Computed values

Calculations on an ordered alloy with germanium at a site fraction x = 1/32 on the silicon sublattice of Si (Fd-3m) (neutral Si31Ge cell of symmetry I-43m, in tension along [111], other stresses relaxed) with r2SCAN (remark: on a coarse k-mesh that may miss the band edges) yield a band gap at the r2SCAN peak stress (highest occupied to lowest unoccupied level, zero if the solute adds carriers) of 0.00 eV. Calculations on Si substituting for Rh at the Σ3 (111)[1-10] symmetric tilt grain boundary in RhAl with the CsCl structure (one solute atom per 0.61 nm²) with PBEsol (remark: not checked against measurements; the solute relaxes over 1 Å off that site) yield a segregation energy at the most stable site, relative to a substitutional site in bulk RhAl (negative = favorable segregation) of -2.19 eV. Calculations on Mg on Ga's site in zinc-blende GaSb (F-43m) (charge -1, no free-carrier scattering, 1e20 defects/cm³) with HSE06 (partly with r2SCAN force constants) + T-matrix and Boltzmann transport (remark: the same calculation in r2SCAN missed its lab check on dopants that give free carriers) yield a ⟨τ_ph-def⁻¹⟩ at 0.5 THz (mass difference only) of 0.0068 ns⁻¹, a ⟨τ_ph-def⁻¹⟩ at 1 THz (mass difference only) of 0.14 ns⁻¹, a ⟨τ_ph-def⁻¹⟩ at 1.5 THz (mass difference only) of 1.6 ns⁻¹, a ⟨τ_ph-def⁻¹⟩ at 2 THz (mass difference only) of 9.5 ns⁻¹ and a ⟨τ_ph-def⁻¹⟩ at 3 THz (mass difference only) of 7.5 ns⁻¹. Calculations on the reaction CH3C(N)CHO* → CH3C(CH)N* + O* on Cu(111) with rev-vdW-DF2 (remark: this method missed its lab check) yield a transition-state energy relative to the adsorbed reactant of 2.05 eV. Calculations on the first transition state in the wet etching of SiGe by F⁻(aq), modeled as Si-Ge bond breaking in the Si(SiH3)2(OH)-GeH3 cluster (3 further explicit waters, etchant at 1 mol/L, associative path; at this point: Si-F forms) with B3LYP-D4/C-PCM yield a d(Si–Ge) for the bond to the leaving group of 2.432 angstrom, a magnitude of the imaginary wavenumber of 104 cm-1, a d(Si–F) of the forming bond of 2.232 angstrom and an angle between the incoming and leaving groups at the reaction center of 176 °. Calculations on an O vacancy near the interface of amorphous HfO2 on amorphous Al2O3 (1.7 Å into the amorphous HfO2 from interface 2, at a site bonded to 1 Al + 2 Hf, Fermi level at the VBM of amorphous HfO2, against O2 molecules) with HISS (remark: one site in one model; not converged with the cell's size; not checked against measurements) yield a formation energy for a defect charge of -1 of 12.47 eV. With r2SCAN+rVV10, we obtain for a C atom (in C7H20NSi, which has no bond to the surface; bonded to 3 H and C; one of 2 alike) of reacted SiMe3(NEt2) (turned into C7H20NSi (with H from the slab, with no bond to the surface)) on Ru(0001) with one fcc-bound H atom per top-layer Ru atom (coverage 0.99 per nm²) (remark: other products may be lower) a bonded C–H distance of 1.09 angstrom, a carbon–carbon bond length of 1.51 angstrom and a height above the topmost non-hydrogen atom of the adsorbate-free surface of 3.9 angstrom. Calculations on the reaction SiF2N(CH3)2* → SiFN(CH3)2* + F* on Si-terminated C54-TiSi2(111) with rev-vdW-DF2 yield a silicon-fluorine distance in the activated complex (bond being broken) of 2.02 angstrom, an absolute value of the transition-state imaginary frequency, frozen slab of 67 cm-1, a net charge on the adsorbate at the saddle point (Bader partitioning) of -0.69 e and a ΔZPE‡ (forward) of -0.05 eV. With transition-state theory on r2SCAN+rVV10, we obtain for the reaction Ru(PhEt)(Et-chd) → Ru(PhEt)* + Et-chd (Ru(PhEt)(Et-chd) = (1-ethyl-1,4-cyclohexadiene)(ethylbenzene)ruthenium) at a full inhibitor layer of trimethoxy(propyl)silane (bound by Si(nPr)(OMe)3 + H* → SiC5H13O2* + CH4O; 2.8 per nm²) on amorphous SiO2 surface bearing 4.1 OH groups per nm² (1.45 nm² cell, gas at 10 Pa) (remark: not checked against measurements; crowded by its periodic images; from a constrained structure, not a true saddle; one patch of a glass that a learned potential made; the final products' energy is unknown; the slab has a lower form; with estimated vibrations) a base-10 logarithm of the per-site net rate in s⁻¹ at 150 °C, assuming no competing reactions of -66.2, a base-10 logarithm of the per-site net rate in s⁻¹ at 250 °C, assuming no competing reactions of -54.0 and a base-10 logarithm of the per-site net rate in s⁻¹ at 350 °C, assuming no competing reactions of -45.6. With rev-vdW-DF2, we obtain for solid Gd(iPr-guan)3 (molecular crystal, space group P-1, 2 formula units per primitive cell) (remark: this method missed its lab check on differences between like compounds; melting and decomposition are ignored; this method overstates metal-organics' vapor pressures, on average over tenfold; this functional's sublimation energies depend on the pseudopotentials) a log10 of the vapor pressure in Pa at 25 °C of -7.2, a log10 of the vapor pressure in Pa at 150 °C of 0.4, a log10 of the vapor pressure in Pa at 200 °C of 2.3, a log10 of the vapor pressure in Pa at 250 °C of 3.9 and a temperature giving 1 Torr saturation vapor pressure over the solid of 467 K. Calculations on a bilayer of α-In2Se3 (fourfold side down) in AbBcA BaAcB stacking (sites lettered from the bottom, anions in capitals) with r2SCAN+rVV10 (remark: not checked against measurements; rough, as the gap is nearly or fully closed; a layer's own planes slip at some shifts, so it may keep its form only by symmetry) yield a top of the valence band at 0.30 of the distance from Γ to M referred to the vacuum level above of -6.706 eV, a VBM weight on layer 1 from the bottom of 0.00 %, a VBM weight on layer 2 from the bottom of 100 %, a CBM energy at the Γ point referenced to the top-surface vacuum level of -6.638 eV, a contribution of layer 1 from the bottom to the conduction band minimum of 92 % and a contribution of layer 2 from the bottom to the conduction band minimum of 8 %. Calculations on polar orthorhombic (Pca21) Hf0.5Zr0.5O2 with Gd on 6.25% of the cation sites and compensating vacancies on 1.56% of the O sites ((001) film at -3% biaxial strain, one quasi-random Hf15Zr15Gd2O63 cell, single domain, axis 1 the long one and 3 along the polarization as counted from fluorite) with r2SCAN (remark: not checked against measurements) yield an elastic stiffness constant C44 of 89 GPa, an elastic stiffness constant C55 of 91 GPa and an elastic stiffness constant C66 of 138 GPa. With PBEsol + a wind-force scattering model, we obtain for a single Rh self-diffusion hop by the vacancy mechanism in Rh (Fm-3m) (2.69 Å jump with fractional vector 0, 0.5, 0.5) (remark: the same calculation in r2SCAN missed its lab check; the calculated sign isn't robust; its sign is often wrong in transition metals) an electromigration wind-force coefficient K, Z*_wind × ρ, with j parallel to the jump vector (negative = force in the direction of electron flow) of -10 μΩ-cm. Calculations on dissociation of adsorbed SiH3I into SiH3* and I* on Si-terminated TaSi2(10-12) with rev-vdW-DF2 (remark: it probably has a faster way to split; the saddle is mainly another motion than the bond's breaking) yield a silicon-iodine distance in the activated complex (bond being broken) of 2.51 angstrom, an absolute value of the transition-state imaginary frequency, frozen slab of 36 cm-1, a net charge on the adsorbate at the saddle point (Bader partitioning) of 0.00 e and a ΔZPE‡ (forward) of -0.02 eV. With r2SCAN on rescaled PBEsol geometries, we obtain for a freestanding (111) thin film (t = 0.2 nm) of Co (Fm-3m) (1 atomic layer, 300 K, current along [1-21]) (remark: not checked against measurements) a width-normalized ballistic conductance at ΔE_F = -0.2 eV of 6.28 G₀/nm, a width-normalized ballistic conductance at ΔE_F = -0.1 eV of 6.34 G₀/nm, a width-normalized ballistic conductance at ΔE_F = +0.1 eV of 5.55 G₀/nm and a width-normalized ballistic conductance at ΔE_F = +0.2 eV of 5.45 G₀/nm. With rev-vdW-DF2, we obtain for Ti(CH3CH(CH3)O)(NH3) adsorbed on TiN(100) terminated by both N and Ti atoms an adsorbate net charge from Bader charge analysis of 0.37 e, a change in work function due to adsorption of one adsorbate per 1.07 nm² of -0.88 eV and a highest harmonic wavenumber of the adsorbate of 3358 cm-1. Calculations on BCl3 adsorbed on Si0.5Ge0.5(100)-(2×1), with one H on each dimer atom (coverage 0.82 per nm², intact) with HSE06-D3//r2SCAN+rVV10 (remark: not checked against measurements; one random arrangement of the alloy) yield an energy of adsorption, negative when adsorption is favorable of -0.39 eV. Calculations on the surface reaction Pt(PF3)2(a) → Pt(PF3)(a) + PF3(a) over Si-terminated PtSi(011) (axes b < a < c) with rev-vdW-DF2 (remark: this method puts whole depositions too far uphill) yield a reaction energy E_rxn, non-interacting separate adsorbates of 0.64 eV. With CCSD(T)//ωB97X-D3(BJ), we obtain for the gas-phase dissociative ionization e⁻ + tBuOH → OtBu + H⁺ + 2 e⁻ (parent molecule: tert-butanol) a thermochemical threshold at 0 K of 18.13 eV. With transition-state theory on rev-vdW-DF2//r2SCAN+rVV10, we obtain for H2O adsorbed on a full inhibitor layer of butanethiol (bound by BuSH + OH* → C4H9S* + H2O; 3.3 per nm²) on amorphous HfO2 surface bearing 6.7 OH groups per nm² (1.19 nm² cell) (remark: r2SCAN+rVV10 missed its lab check on layers' densities and losses; one patch of a glass that a learned potential made) an activation energy of non-dissociative desorption at 250 °C (Arrhenius) of 0.42 eV, a log10 of the molecular desorption rate constant in s⁻¹ at 150 °C of 11.1, a log10 of the molecular desorption rate constant in s⁻¹ at 250 °C of 12.1, a log10 of the molecular desorption rate constant in s⁻¹ at 350 °C of 12.7 and a log10 of the molecular desorption rate constant in s⁻¹ at 450 °C of 13.1. Calculations on the Cu_N defect in Nb2N (P-31m) (the lowest of the inequivalent sites, rich limits set by the pure elements or spontaneous vacancies, ignoring other compounds) with optB86b-vdW on r2SCAN geometries (remark: not checked against measurements) yield an E_sol(Cu), Nb-rich, μ_Cu = E_bulk(Cu) of 3.10 eV and an E_sol(Cu), N-rich, μ_Cu = E_bulk(Cu) of 6.25 eV. Calculations on the gas-phase dissociative ionization e⁻ + TeMeCl → TeCl⁺ + CH3 + 2 e⁻ with ωB97M-V//ωB97X-D3(BJ) (remark: not checked against measurements) yield a thermochemical threshold at 0 K of 11.10 eV. Calculations on an O atom (bonded to 1 Ga and 3 Zn; 3.85 Å from the defect) at an O vacancy holding two H (charge +2; as one H on metal and a hydroxyl; the missing O was bonded to 2 In and 1 Ga; nearest metals Ga at 1.7 Å, In at 2.0 Å, In at 2.4 Å, Ga at 3.3 Å and Zn at 3.8 Å) in InGaZnO4 (amorphous, low density, 4.75 g/cm³) with LAK on r2SCAN geometries (remark: such values missed their lab check; a learned potential made the glass) yield a ¹⁷O C_Q of -3.02 MHz. Calculations on the gas-phase dissociation Ti(C5Me5)(OMe)2⁺ → Ti(OMe)2 + C5Me5⁺ with ωB97M-V//ωB97X-D3(BJ) (remark: not checked against measurements) yield an energy change on dissociation at 0 K of 4.71 eV. Calculations on a Zn atom (bonded to 4 O; 3.47 Å from the defect) at an O vacancy (charge 0; the missing O was bonded to 2 In and 2 Zn; nearest metals Zn at 1.7 Å, In at 1.8 Å, In at 2.5 Å, Zn at 2.6 Å and Zn at 3.5 Å) in amorphous oxide with a metal composition of In:Ga:Zn = 1:1:2 with HSE06 on r2SCAN geometries (remark: such values missed their lab check; a learned potential made the glass) yield a QCC C_Q for Zn-67 of 29.0 MHz. Calculations on a neutral N atom interacting with a neutral S atom in vacuum (lowest electronic state found, spin-unrestricted) with scalar-relativistic r2SCAN yield a ⟨S²⟩ at 0.8 Å of 0.76, a ⟨S²⟩ at 0.9 Å of 0.75, a ⟨S²⟩ at 1 Å of 0.75, a ⟨S²⟩ at 1.1 Å of 0.76, a ⟨S²⟩ at 1.2 Å of 0.76 and a ⟨S²⟩ at 1.3 Å of 0.76. With r2SCAN+rVV10, we obtain for the reaction Si-C + HF → Si-F + H-C of one molecule with one Si-C bond in amorphous Si-O-C network in which 9% of the atoms are C and none are H (model stoichiometry Si42C10O64) (at one 1.89 Å bond picked as typical, with the attacked Si bonded to 2 O and 2 C, and the leaving C to 4 Si at angles of 84°, 103° and 112° to the bond, in the product) (remark: the glass is a bond-switching model) a net Bader charge of the silicon atom under attack of 3.11 e, a Bader charge on the leaving C atom of -2.00 e, a partial charge (Bader) on the molecule's F of -0.87 e and a partial charge (Bader) on the transferred H of 0.06 e. Calculations on the NbO + F⁺ dissociation channel of isolated NbOF⁺ with ωB97M-V//ωB97X-D3(BJ) (remark: not checked against measurements) yield an energy change on dissociation at 0 K of 15.37 eV. With r2SCAN, we obtain for a Zn atom (bonded to 4 O; to 5 O without the defect; 1.91 Å from the defect) at an O vacancy (charge 0; the missing O was bonded to 1 In and 3 Zn; nearest metals Zn at 1.4 Å, Zn at 1.8 Å, Zn at 1.9 Å, In at 2.3 Å and Zn at 3.0 Å) in amorphous In-Zn-O with In:Zn = 1:1 (remark: not checked against measurements; a learned potential made the glass; with the core hole its sign may differ) an initial-state Zn 1s binding energy relative to the average for zinc in the defect-free film of 0.17 eV and a ΔE_B(Zn 1s, initial state) with respect to the same site in the defect-free cell of 0.82 eV. Calculations on TaRh2 (Pnma) (r2SCAN structure, axes b < a < c) with LAK + Boltzmann transport with a constant mean free path (remark: not checked against measurements) yield a transverse orbital magnetoresistance Δρ/ρ at Bλ = 100 T nm (averaged over three axes) of 2.6 %, a transverse orbital magnetoresistance Δρ/ρ at Bλ = 1000 T nm (averaged over three axes) of 84 %, an orbital Δρ_∥/ρ_0 averaged over three axes at Bℓ = 100 T·nm of 0.97 % and an orbital Δρ_∥/ρ_0 averaged over three axes at Bℓ = 1000 T·nm of 20 %. Calculations on the 90 O atoms in amorphous oxide with a metal composition of In:Ga:Zn = 5:1:6 (defect-free, quenched sample 3) with r2SCAN with semicore states (remark: such values missed their lab check; a learned potential made the glass) yield a ¹⁷O C_Q magnitude averaged over all sites of 2.99 MHz, a mean absolute ¹⁷O C_Q of the 24 OM3 sites (M = metal) of 4.27 MHz and a mean absolute ¹⁷O C_Q of the 65 OM4 sites (M = metal) of 2.55 MHz. With HSE06, we obtain for the Si_Hf-N_O associate in HfZrO4 (Pc) (an ordered alloy, in its lowest form at each charge) (remark: not checked against measurements) an Ω_rel for q = +2 with E_F at the valence-band maximum of 2.8 Å³ and a relaxation volume in charge state +2 with the Fermi level at the conduction band minimum of 6.3 Å³.